First-principles data

Ca4FeAl5Si6O24(OH)2 in Pm / r2SCAN+U / site magnetic moment (max.): 3.94 Bohr magnetons / spontaneous magnetization: 0.00 T / energy change from FM to the most stable non-FM ordering: -7 meV per magnetic atom
monoclinic ZrCu$_2$Tl$_2$Te$_4$ in C2/m / r2SCAN+rVV10 / cell volume per atom: 27.4 Å^3/atom
monoclinic W$_2$Y$_2$C$_3$ in C2/m / Ziman's formula (on r2SCAN's electron-phonon coupling, with PBEsol's spin-orbit correction) / phonon-limited temperature coefficient of resistivity α (300 K): 0.448 % per K
tetragonal AgGdTe$_2$ in P$\bar{4}$2$_1$m / r2SCAN+rVV10 / net magnetic moment μ: 0.00 μB per atom
tetragonal Mn$_8$H$_5$ in P$\bar{4}$m2 / r2SCAN meta-GGA / net magnetic moment μ: 0.01 μB per atom
cubic PtPbTe in P2$_1$3 / r2SCAN meta-GGA / compression modulus: 91 GPa
magnesium scandium selenide spinel / a model fitted to full electron-phonon transport (PBEsol, on bands fitted to HSE06's) / optimized power factor S²σ for electron doping (directional mean, model calibrated on full matrix elements): 2.8 μW/(cm K²)
rhombohedral V$_6$SnO$_{12}$ in R$\bar{3}$ / r2SCAN meta-GGA / theoretical density: 5.39 g/cc / energy relative to competing phases: 68 meV/atom / atomisation energy per atom: 5.90 eV per atom / N(E$_F$): 0.33 per eV per atom
Ca2Zr3S8 in R-3m, temperature: 300 / Boltzmann equation in PET-MAD, on a structure that the potential relaxed and DFT didn't / off-diagonal fraction κ$_{OD}$/κ$_L$ at 300 K (phonon Boltzmann transport, MLFF): 6.69 % / four-phonon scattering fraction for heat-carrying phonons at 300 K (BTE, MLIP): 7.1 % / MLIP-BTE mean free path Λ$_{50}$ at 50% thermal conductivity accumulation at 300 K: 48.1 nm / BTE-calculated a-axis lattice thermal conductivity κ$_L$ at T = 300 K using a machine learning potential (MLP): 4.49 W/(m·K) / lattice thermal conductivity along the b axis at 300 K from the Boltzmann transport equation with a machine-learning potential: 4.49 W/(m·K) / κ$_L$ along c at 300 K (MLIP-BTE): 3.34 W/(m·K)
monoclinic Cd$_2$Hg$_2$MgTe$_5$ in Cm / r2SCAN meta-GGA / compression modulus: 39 GPa
hexagonal aluminum diboride in P6/mmm / r2SCAN meta-GGA / r2SCAN resistivity of a square wire of width 8 nm at 300 K: 12.4 μΩ·cm
orthorhombic SnGeO$_4$ in Cmmm / phonons at Γ and the response to a field (r2SCAN) / relative permittivity ε$_r$ (static, AMSET input): 12.5 / effective polar-mode energy E$_{po}$: 75 meV
Ba8Zr3Sb4O24 in I4/mmm / G₀W₀@r2SCAN, before the exciton / calculated G0W0 band gap without excitonic effects: 5.59 eV
MgPt5Si in P4/mmm / r2SCAN meta-GGA / ΔE$_f$: -0.70 eV per atom
Ba2HgO2Cl2 in C2/m / HSEsol / static dielectric constant: 10.4
Ba2Co(SeO3)3 in P-1 / r2SCAN+U / theoretical density: 4.76 g/cc / energy relative to competing phases: 5 meV/atom